First-principles data

[HSE06 on r2SCAN geometries] amorphous InGaZnO4 with a low mass density of 5.24 g cm⁻³, Ga atom (bonded to 4 O; 3.46 Å from the defect) at an O vacancy with one H 3.9 Å away (charge -1; as H on metal; the missing O was bonded to 2 In and 1 Ga; the metals nearest to the vacant site are In at 1.6 Å, In at 2.0 Å, In at 2.9 Å, In at 3.5 Å and Ga at 3.5 Å) (remark: such values missed their lab check; a learned potential made the glass; metals trap two of the electrons, and in HSE06 such forms are almost never as stable as charge +1): C_Q(⁷¹Ga) = 16.7 MHz
[LAK on r2SCAN geometries] amorphous In-Ga-Zn oxide (In:Ga:Zn = 2:3:1), Ga atom (bonded to 4 O; 3.82 Å from the defect) at an O vacancy (charge 0; the missing O was bonded to 2 Ga and 1 Zn; nearest metals Ga at 1.6 Å, Ga at 1.7 Å, Zn at 2.7 Å, Ga at 3.4 Å and Zn at 3.5 Å) (remark: such values missed their lab check; a learned potential made the glass): C_Q(⁷¹Ga) = 12.3 MHz
[r²SCAN] amorphous In-Ga oxide (In:Ga = 1:2), Ga atom (bonded to 4 O; 2.77 Å from the defect) at an O vacancy with one H 2.3 Å away (charge -1; as H on metal; the missing O was bonded to 1 In and 3 Ga; the metals nearest to the vacant site are Ga at 1.6 Å, Ga at 1.7 Å, Ga at 2.3 Å, In at 2.7 Å and Ga at 3.3 Å) (remark: such values missed their lab check; a learned potential made the glass; metals trap two of the electrons, and in HSE06 such forms are almost never as stable as charge +1): C_Q(⁷¹Ga) = -16.5 MHz, asymmetry parameter η of the electric field gradient tensor = 0.45
[r²SCAN] amorphous InGaZnO_x (In/Ga/Zn molar ratio 1/1/2), Ga atom (bonded to 4 O; 3.17 Å from the defect) at an O vacancy (charge +2; the missing O was bonded to 1 In and 2 Ga; nearest metals Ga at 1.8 Å, In at 2.4 Å, Ga at 2.7 Å, Ga at 3.2 Å and In at 3.6 Å) (remark: such values missed their lab check; a learned potential made the glass): C_Q(⁷¹Ga) = 19.6 MHz, asymmetry parameter η of the electric field gradient tensor = 0.80
[LAK on r2SCAN geometries] amorphous InGaZnO_x (In/Ga/Zn molar ratio 3/2/1), Ga atom (bonded to 4 O; 3.77 Å from the defect) at an O vacancy (charge +2; the missing O was bonded to 1 In, 1 Ga and 1 Zn; nearest metals Ga at 2.1 Å, Zn at 2.1 Å, In at 2.2 Å, Ga at 3.1 Å and Ga at 3.3 Å) (remark: such values missed their lab check; a learned potential made the glass): C_Q(⁷¹Ga) = -18.0 MHz
[HSE06 on r2SCAN geometries] amorphous In-Ga oxide (In:Ga = 1:1), Ga atom (bonded to 5 O; to 4 O without the defect; 3.61 Å from the defect) at interstitial H (charge -1; as H on metal; nearest metals Ga at 1.5 Å, Ga at 1.7 Å, Ga at 2.9 Å, In at 3.0 Å and In at 3.3 Å) (remark: such values missed their lab check; a learned potential made the glass; usually not the lowest form at this charge; the sign means little, as η is near 1): C_Q(⁷¹Ga) = -14.8 MHz
[LAK on r2SCAN geometries] amorphous InGaZnO_x (In/Ga/Zn molar ratio 3/1/1), Ga atom (bonded to 6 O; to 5 O without the defect; 3.98 Å from the defect) at an O vacancy with one H 2.2 Å away (charge -1; as H on metal; the missing O was bonded to 4 In; the metals nearest to the vacant site are In at 1.8 Å, In at 2.0 Å, In at 2.4 Å, In at 2.6 Å and In at 3.7 Å) (remark: such values missed their lab check; a learned potential made the glass; it may ionize in a larger cell; metals trap two of the electrons, and in HSE06 such forms are almost never as stable as charge +1): C_Q(⁷¹Ga) = -12.2 MHz
[LAK on r2SCAN geometries] amorphous Ga-Zn oxide (Ga:Zn = 2:1), Ga atom (bonded to 4 O; 3.33 Å from the defect) at interstitial H (charge -1; as H on metal; nearest metals Ga at 1.5 Å, Ga at 3.3 Å, Zn at 3.3 Å, Ga at 3.3 Å and Ga at 3.4 Å) (remark: such values missed their lab check; a learned potential made the glass; usually not the lowest form at this charge; includes a lasting rearrangement of the glass): C_Q(⁷¹Ga) = 7.9 MHz
[LAK on r2SCAN geometries] amorphous InGaZnO_x (In/Ga/Zn molar ratio 1/4/1), Ga atom (bonded to 5 O at 1.86 to 2.03 Å), defect-free quenched configuration #4 (remark: such values missed their lab check; a learned potential made the glass): C_Q(⁷¹Ga) = -11.4 MHz
[HSE06 on r2SCAN geometries] amorphous InGaZnO_x (In/Ga/Zn molar ratio 2/1/2), Ga atom (bonded to 4 O; 3.81 Å from the defect) at an O vacancy with one H 2.1 Å away (charge -1; as H on metal; the missing O was bonded to 3 In and 1 Zn; the metals nearest to the vacant site are Zn at 1.7 Å, In at 1.7 Å, In at 2.1 Å, In at 2.6 Å and Zn at 3.6 Å) (remark: such values missed their lab check; a learned potential made the glass; it may ionize in a larger cell; metals trap two of the electrons, and in HSE06 such forms are almost never as stable as charge +1): C_Q(⁷¹Ga) = -16.7 MHz
[HSE06 on r2SCAN geometries] gallium zinc oxide (amorphous, 5 Ga per 1 Zn), Ga atom (bonded to 4 O; 3.01 Å from the defect) at an O vacancy holding one H (charge +1; as H on metal; the missing O was bonded to 3 Ga; nearest metals Ga at 1.6 Å, Ga at 1.9 Å, Ga at 3.0 Å, Ga at 3.2 Å and Ga at 3.6 Å) (remark: such values missed their lab check; a learned potential made the glass; includes a lasting rearrangement of the glass): C_Q(⁷¹Ga) = 15.6 MHz
[r²SCAN] amorphous InGaZnO_x (In/Ga/Zn molar ratio 1/2/1), Ga atom (bonded to 4 O; 2.52 Å from the defect) at interstitial H (charge +1; as a hydroxyl; nearest metals Ga at 2.5 Å, Ga at 2.5 Å, Zn at 2.9 Å, In at 3.0 Å and In at 3.9 Å) (remark: such values missed their lab check; a learned potential made the glass): C_Q(⁷¹Ga) = 21.1 MHz, asymmetry parameter η of the electric field gradient tensor = 0.50